Computed values

Crystal	Space group	Case	Theory	Remark	Result
CaNiSi2	R-3m	-	hybrid DFT (HSE06)	-	calculated band gap 0.0 eV
Cu3Nb2S8	P-3m1	on the lattice of Pd3Nb2S8	HSE06+D3(BJ)	-	net moment 0.2 μB/atom
Ca2Ir2Pb	Immm	-	PET-OMAD-S (machine-learned potential)	without LO-TO splitting	top optical phonon 203 cm-1
YSc3In2N6	Amm2	-2.4% biaxial strain in the (001) plane	hybrid DFT (HSE06)	-	calculated smallest direct gap 2.007 eV
MgBe3Se4	P-43m	-	DFT (r2SCAN)	-	volume 19 Å³/atom
Ni3Fe	I4/mmm	-	DFT-PBEsol	-	bulk modulus 225 GPa
Y3Li4Ge4	Immm	-	PET-OMat-S (machine-learned potential)	-	shear modulus (Hill average) 47.28 GPa; Young's modulus (Hill average) 112.5 GPa; Poisson's ratio (Hill average) 0.189; longitudinal speed of sound in a polycrystal 5.133 km/s; transverse speed of sound in a polycrystal 3.178 km/s; elastic Debye temperature 391.9 K
Ca5PdAu4	P4/mmm	-	PET-OMAD-S (machine-learned potential)	-	volume 22 Å³/atom
Li2TeCl6	P-31m	P-31m order with 33% unlike pairs	vdW-DF3-opt1	-	volume 21 Å³/atom
Bi2Au2Sn	P3m1	-	DFT-PBEsol	doubtful: it relaxed to a cell whose proportions differ from the given one's by over 8%	density of states within about 0.2 eV of the Fermi level 0.482 states/eV per atom
Y2ZnIn	P4/mmm	-	HSE12	-	calculated band gap 0.0 eV
HfPt2P2	P-3m1	-	DFT (LDA)	-	density of states within about 0.2 eV of the Fermi level 0.499 states/eV per atom
NaTaF6 (sodium hexafluorotantalate)	P42/mcm	-	DFT-PBEsol	-	elastic constant C44 -1.34 GPa
YPdAl5	P4/mmm	+1% uniaxial strain along [100], other dimensions held	HISS+SOC	-	calculated band gap 0.0 eV
Co2PdNi4	I4mm	-	AM05	-	net moment 0.9 μB/atom
RbMg4P3	R-3m	-	DFT-PBEsol	-	volume 24 Å³/atom
Sn (elemental tin)	Cmcm	-	DFT (r2SCAN)	-	longest distance from Sn to its first shell of neighbours 2.875 Å
WMoCo	Imm2	-	PBEsol+SOC	-	density of states within about 0.2 eV of the Fermi level 1.236 states/eV per atom
ZnPd2In	Fm-3m	-	rMS-RPBEl	-	density of states within about 0.2 eV of the Fermi level 0.367 states/eV per atom; mean Fermi velocity 9.751 10⁵ m/s
HfZrTiS6	Cm	-	DFT (LDA)	-	calculated smallest direct gap 0.410 eV
Cs3InF4	R3m	-	hybrid DFT (HSE06)	-	mean electron mass 0.64 m_e
NbW3S7Se	P3m1	at 4 GPa	optB88-vdW	-	density of states within about 0.4 eV of the Fermi level 0.219 states/eV per atom
Ce2O3 (dicerium trioxide)	P-3m1	-1.5% biaxial strain in the (11-20) plane	DFT-PBEsol	-	strain normal to the (11-20) plane 1.481 %
Mg3SnSe4	I-42m	-	DFT (r2SCAN)	-	density 3.649 g/cm³; mean distance to the nearest neighbour 2.617 Å; lattice constant a 6.170 Å; lattice constant c 12.13 Å; mean distance from the Mg site to its 4 nearest neighbours 2.586 Å